DFT results

PdPtInPb (space group #63), (0 1 0) slab, slab: large; RPBE; energy of hydrogen adsorption with the revised Perdew–Burke–Ernzerhof (RPBE) functional: -0.04 eV; energy of sulfur adsorption with the revised Perdew–Burke–Ernzerhof (RPBE) functional: -0.54 eV; ΔE_H* − ΔE_S* (RPBE): 0.50 eV
GaVO₂ (space group #166), (0001) slab; RPBE (remark: relaxed again to a c axis 7% longer than its try's); energy of hydrogen adsorption with the revised Perdew–Burke–Ernzerhof (RPBE) functional: 0.42 eV; RPBE adsorption energy of OH: -0.26 eV; RPBE adsorption energy difference ΔE_H − ΔE_OH: 0.69 eV
ScZr₃C₃O (space group #38), slab: large; RPBE; energy of hydrogen adsorption with the revised Perdew–Burke–Ernzerhof (RPBE) functional: -0.28 eV
Ti₂Cu₂GeSi (space group #31), (1 2 0) slab, slab: large; RPBE; energy of hydrogen adsorption with the revised Perdew–Burke–Ernzerhof (RPBE) functional: -0.39 eV
Rh₈CdZn₇Sb₈ (space group #166), (0001) slab; RPBE (remark: relaxed again to a volume 8% larger than its try's); energy of hydrogen adsorption with the revised Perdew–Burke–Ernzerhof (RPBE) functional: -0.01 eV
PdAu₄ (space group #87), (1 2 1) slab, slab: large; RPBE; energy of hydrogen adsorption with the revised Perdew–Burke–Ernzerhof (RPBE) functional: 0.02 eV; energy of oxygen adsorption with the revised Perdew–Burke–Ernzerhof (RPBE) functional: 2.44 eV; ΔE_H* − ΔE_O* (RPBE): -2.42 eV
Pd₃₀Rh₆Te₂₃ (space group #1), (0 0 1) slab; RPBE; energy of hydrogen adsorption with the revised Perdew–Burke–Ernzerhof (RPBE) functional: -0.12 eV
LiSi8As3 (space group P21/m), (001) surface; RPBE; energy of hydrogen adsorption with the revised Perdew–Burke–Ernzerhof (RPBE) functional: 0.49 eV
Ti₂BN (space group #11); RPBE; energy of hydrogen adsorption with the revised Perdew–Burke–Ernzerhof (RPBE) functional: -0.77 eV
TiCuSi (space group I4/mmm), (112) surface, slab: large; RPBE; energy of hydrogen adsorption with the revised Perdew–Burke–Ernzerhof (RPBE) functional: -0.23 eV
L12 TaRh₃, (1 1 1) slab; RPBE; energy of hydrogen adsorption with the revised Perdew–Burke–Ernzerhof (RPBE) functional: -0.67 eV; energy of sulfur adsorption with the revised Perdew–Burke–Ernzerhof (RPBE) functional: -2.09 eV; ΔE_H* − ΔE_S* (RPBE): 1.43 eV
Mg₂SnGeAs₄ (space group #121), (1 0 2) slab; RPBE (remark: relaxed again to a volume 11% larger than its try's); energy of hydrogen adsorption with the revised Perdew–Burke–Ernzerhof (RPBE) functional: 0.05 eV
Ni2B (space group Fddd), slab: large; RPBE; energy of hydrogen adsorption with the revised Perdew–Burke–Ernzerhof (RPBE) functional: -0.41 eV; energy of sulfur adsorption with the revised Perdew–Burke–Ernzerhof (RPBE) functional: -1.63 eV; ΔE_H* − ΔE_S* (RPBE): 1.22 eV
Ni₄GaGeSi₂ (space group #6), (0 1 1) slab; RPBE; energy of hydrogen adsorption with the revised Perdew–Burke–Ernzerhof (RPBE) functional: -0.47 eV
UN (space group R-3m), (01-12) surface; RPBE; energy of hydrogen adsorption with the revised Perdew–Burke–Ernzerhof (RPBE) functional: 0.12 eV
Cr2CoB2 (space group Cmmm), (111) surface; RPBE; energy of hydrogen adsorption with the revised Perdew–Burke–Ernzerhof (RPBE) functional: -0.68 eV; energy of nitrogen adsorption with the revised Perdew–Burke–Ernzerhof (RPBE) functional: -1.08 eV; ΔE_H* − ΔE_N* (RPBE): 0.40 eV
Ni₂O₃ (space group #167), (011̄2) slab; RPBE; energy of hydrogen adsorption with the revised Perdew–Burke–Ernzerhof (RPBE) functional: -1.08 eV; energy of chlorine adsorption with the revised Perdew–Burke–Ernzerhof (RPBE) functional: 0.49 eV; ΔE_H* − ΔE_Cl* (RPBE): -1.57 eV
MnFeSb (space group P4/nmm), (001) surface, slab: large; RPBE; energy of hydrogen adsorption with the revised Perdew–Burke–Ernzerhof (RPBE) functional: 0.35 eV; RPBE adsorption energy of CO: -0.68 eV; RPBE adsorption energy difference ΔE_H − ΔE_CO: 1.03 eV
HfWC₂ (space group #166), (101̄4) slab; RPBE; energy of hydrogen adsorption with the revised Perdew–Burke–Ernzerhof (RPBE) functional: 0.09 eV
TiCoGe (space group P-62m), (11-21) surface, slab: large; RPBE; energy of hydrogen adsorption with the revised Perdew–Burke–Ernzerhof (RPBE) functional: -0.76 eV
YPaSb₂ (space group #129), (0 0 1) slab, slab: large; RPBE; energy of hydrogen adsorption with the revised Perdew–Burke–Ernzerhof (RPBE) functional: 0.66 eV; RPBE adsorption energy of CO: -0.53 eV; RPBE adsorption energy difference ΔE_H − ΔE_CO: 1.19 eV
Rh7PdZn6Te (space group P3m1), (0001) surface; RPBE; energy of hydrogen adsorption with the revised Perdew–Burke–Ernzerhof (RPBE) functional: -0.45 eV
NbSiAs (space group #129), (0 0 1) slab, slab: large; RPBE; energy of hydrogen adsorption with the revised Perdew–Burke–Ernzerhof (RPBE) functional: 0.12 eV; RPBE adsorption energy of OH: 0.54 eV; RPBE adsorption energy difference ΔE_H − ΔE_OH: -0.42 eV
La3Ni8P8 (space group P4/mmm), (001) surface; RPBE; energy of hydrogen adsorption with the revised Perdew–Burke–Ernzerhof (RPBE) functional: -0.16 eV